We ran WC on Mg2HgSeTe2 (P3m1) and found that its harmonic mean of the directional hole effective masses is 0.196 m_0, its G_VRH is 12.23 GPa, its E_VRH is 33.41 GPa, its C11 is 65.25 GPa and its C12 is 34.34 GPa.
We ran r²SCAN+rVV10 on AlIn4P5 (R3m, no. 160) (-1% uniaxial strain parallel to [0001]) and found that its harmonic mean of the directional hole effective masses is 0.230 m_0.
When defect chalcopyrite Ga2CdSe4 (I-4, no. 82) ((110) in-plane biaxial strain of +1%) is calculated with r²SCAN, the harmonic mean of the directional hole effective masses is 0.385 m_0, the strain energy is 1.088 meV/atom and the mean in-plane stress (negative in compression) is 0.764 GPa.
When Cd3Mg3SeTe5 (P3m1, no. 156) is calculated with r²SCAN, the harmonic mean of the directional hole effective masses is 0.369 m_0.
When Zr3GeO8 (Pmm2, no. 25) is calculated with GGA-PBEsol (remark: doubtful), the harmonic mean of the directional hole effective masses is 2.130 m_0.
When Se5S (P1, no. 1) (-2% uniaxial strain parallel to [001]) is calculated with r²SCAN+D3(BJ) (remark: doubtful), the harmonic mean of the directional hole effective masses is 0.403 m_0.
We ran GGA-PBEsol on AlSc2InSe6 (R3, no. 146) and found that its harmonic mean of the directional hole effective masses is 0.738 m_0.
When Ga3ScO6 (Cm, no. 8) is calculated with PW91 (remark: doubtful), the harmonic mean of the directional hole effective masses is 1.085 m_0.